Calculations on the reaction GaMe3 → GaMe2* + Me* (GaMe3 = trimethylgallium) at a full inhibitor layer of butanethiol (bound by BuSH → C4H9S* + ½ H2; 5.9 per nm²), less one molecule per cell, on pristine Mo(110) (1.54 nm² cell) with r²SCAN+rVV10 yield a Ga–C distance between the reacting atoms in the transition state of 2.76 Å, a Ga–Mo distance between the reacting atoms in the transition state of 2.67 Å and a C–Mo distance between the reacting atoms in the transition state of 2.28 Å.